{"formula": "(11-20)-oriented YIr2O6 surface", "sg": "P-31m", "case": "5.2 Å thick", "xc": "MS-B86bl", "remark": "not the ground state", "electron affinity [eV]": 5.3}
{"formula": "Pb2SSe", "sg": "I41/amd", "case": "(110) surface, 8.5 Å film", "xc": "r2SCAN", "electron affinity [eV]": 3.3}